First-principles data

Compound  Space group  Case  Functional  Remark  Semi-local DFT ionization potential (IP) [eV]  Semilocal EA [eV]
HfNF (001)  Pmmn  -  r2SCAN+rVV10  -  5.55  2.86
BaBi<sub>2</sub>Te<sub>2</sub>O<sub>12</sub> (0001)  P-3  -  r2SCAN+rVV10  -  9.25  7.40
Ge<sub>4</sub>Se<sub>7</sub>F<sub>2</sub> (001)  C2  -  r2SCAN+rVV10  -  6.59  4.41
CrW<sub>2</sub>O<sub>9</sub> (001)  P-1  -  r2SCAN+rVV10  the crystal distorts in a learned potential  8.91  6.54
Bi<sub>2</sub>O(SeO<sub>3</sub>)(SeO<sub>4</sub>)  P-1  (001)-oriented surface  r2SCAN+rVV10  -  8.88  5.51
palmierite-type Ba<sub>3</sub>Nb<sub>2</sub>O<sub>8</sub> (10-11)  -  -  r2SCAN+rVV10  about 1.4 eV more on a face of like energy  5.02  -0.21
MgNiO<sub>3</sub> (0001)  R-3  atoms: relaxed in HSE06  r2SCAN+rVV10  -  8.17  6.54
Tm<sub>8</sub>C<sub>3</sub>S<sub>6</sub> (2-1-12)  P-31m  against: TiO2  DFT (r2SCAN)  4f levels left out  4.19  3.74